| formula | space group | case | measured | method | work function [eV] |
|---|---|---|---|---|---|
| LaRhGe3 | I4mm | (100) slab, d_slab = 4.4 Å | - | vdW-DF-C09 | 4.08 |
| VWMoSi6 | Fmm2 | (100) slab, d_slab = 4.5 Å | - | DFT-PBEsol | 4.54 |
| orthorhombic NiGe | - | (100) slab, d_slab = 5.3 Å | - | r2SCAN+rVV10 | 4.66 |
| MnP-type NiSi | Pnma | (001) slab, d_slab = 5.5 Å | NiSi (Pnma): work function = 4.84 eV (approximate value) | DFT-r2SCAN | 4.32 |
| PtNiSi | I-4m2 | (100) slab, d_slab = 3.9 Å | - | DFT-PBE | 5.11 |
| IrCu5Al4 | C2/m | (010) slab, d_slab = 6.0 Å | - | DFT-r2SCAN | 4.72 |
| B27-TiB | - | (001) slab, d_slab = 4.5 Å | - | DFT-PBE | 3.85 |
| bcc Fe | Im-3m | (110) surface, 10.0 Å film | work function = 5.05 eV (bcc, single crystal, (110) face) | DFT-PBE | 4.77 |
| AuCuSn2 | - | (10-10) film, about 7 Å thick | - | DFT-PBEsol | 4.27 |
| Ba2Ni5Ge4 | C2/m | (100) slab, d_slab = 10.8 Å | - | DFT-PBEsol | 3.04 |
| W2CO | P3m1 | (11-20) slab, d_slab = 4.4 Å | - | DFT-PBE | 3.53 |
| Sc2Ni2Sn | P4/mbm | (100) slab, d_slab = 3.6 Å | - | PW91 | 2.76 |
| rock-salt HfN | Fm-3m | (001) slab, d_slab = 13.5 Å | HfN (Fm-3m): work function = 3.7 eV | rVV10 | 2.72 |
| ReSb4 | P-1 | (010) slab, d_slab = 12.9 Å | - | DFT-PBEsol | 4.52 |
| VCrCl6 | R3 | sheet, 2 layers | - | rev-vdW-DF2 | 6.05 |
| WMo3 | Cmmm | (010) slab, d_slab = 6.7 Å | - | DFT-PBEsol | 4.84 |